{"compound": "aqueous conversion of [Pt(C3H3O4)(H2O)3]⁺ (square planar, singlet, ligand bound by 1 carboxyl O, protonated at carboxyl O) to [Pt(C3H3O4)(H2O)2]⁺ (square planar, singlet, ligand bound by 2 carboxyl O, protonated at carboxyl O)", "system": "balanced by liquid water; ligand, in any protonation state: malonate", "method": "ωB97M-V/SMD//B3LYP-D4 with no outer waters", "remark": "not checked against measurements", "standard Gibbs energy change at 25 °C [kJ mol⁻¹]": 2.8}
{"compound": "the aqueous conversion of [Mn(C3H4N2)2(H2O)5]²⁺ (pentagonal bipyramidal, sextet, ligand bound by 2 ring N, protonated at ring N ×2) to [Mn(C3H4N2)2(H2O)3]²⁺ (trigonal bipyramidal, sextet, ligand bound by 2 ring N, protonated at ring N ×2)", "system": "balanced by liquid water; ligand, in any protonation state: pyrazole", "method": "PBE0-D3(BJ)/SMD//B3LYP-D4 with no outer waters", "remark": "not checked against measurements", "standard Gibbs energy change at 25 °C [kJ mol⁻¹]": -13.8}
{"compound": "aqueous conversion of [Ba(HO2)(H2O)8]⁺ (capped square antiprismatic, singlet, ligand bound by 1 OH, protonated at coordinated O) to [Ba(H2O2)(OH)(H2O)7]⁺ (capped square antiprismatic, singlet, ligand bound by 1 OH, protonated at O and coordinated O)", "system": "balanced by liquid water; ligand, in any protonation state: peroxide", "method": "PBE0-D3(BJ)/SMD//B3LYP-D4 with no outer waters", "remark": "not checked against measurements", "standard Gibbs energy change at 25 °C [kJ mol⁻¹]": -0.1}
{"compound": "aqueous conversion of [Cd(C2H4NO2)(OH)(H2O)4] (octahedral, singlet, ligand bound by 1 amine N) to [Cd(C2H4NO2)(OH)(H2O)2] (trigonal bipyramidal, singlet, ligand bound by 1 amine N and 1 carboxyl O)", "system": "balanced by liquid water; ligand, in any protonation state: glycinate", "method": "LC-ωPBE-D3(BJ)/SMD//B3LYP-D4 with no outer waters", "remark": "not checked against measurements", "standard Gibbs energy change at 25 °C [kJ mol⁻¹]": -35.1}
{"compound": "aqueous conversion of [Bi(H3SiO4)(OH)(H2O)5]⁺ (pentagonal bipyramidal, singlet, ligand bound by 1 O, protonated at O ×3) to [Bi(H3SiO4)(OH)(H2O)6]⁺ (square antiprismatic, singlet, ligand bound by 1 O, protonated at O ×3)", "system": "balanced by liquid water; ligand, in any protonation state: silicate", "method": "ωB97M-V/SMD//B3LYP-D4 with 12 explicit outer waters and a learned potential's vibrations", "remark": "not checked against measurements; unsure by about 10 kJ/mol", "standard Gibbs energy change at 25 °C [kJ mol⁻¹]": 12.0}
{"compound": "aqueous conversion of [La(C2H3O2)(OH)(H2O)7]⁺ (capped square antiprismatic, singlet, ligand bound by 1 carboxyl O) to [La(C2H3O2)(OH)(H2O)6]⁺ (dodecahedral, singlet, ligand bound by 1 carboxyl O)", "system": "balanced by liquid water; ligand, in any protonation state: acetate", "method": "PBE0-D3(BJ)/SMD//B3LYP-D4 with no outer waters", "remark": "not checked against measurements", "standard Gibbs energy change at 25 °C [kJ mol⁻¹]": -3.3}
{"compound": "the aqueous conversion of [Cu(C5H10NO2S)(H2O)2] (distorted tetrahedral, singlet, ligand bound by 1 amine N and 1 thioether S) to [Cu(C5H10NO2S)(H2O)] (tetrahedral, singlet, ligand bound by 1 amine N, 1 carboxyl O and 1 thioether S)", "system": "balanced by liquid water; ligand, in any protonation state: L-methioninate", "method": "r²SCAN-D4/SMD//B3LYP-D4 with no outer waters", "remark": "not checked against measurements", "standard Gibbs energy change at 25 °C [kJ mol⁻¹]": -4.3}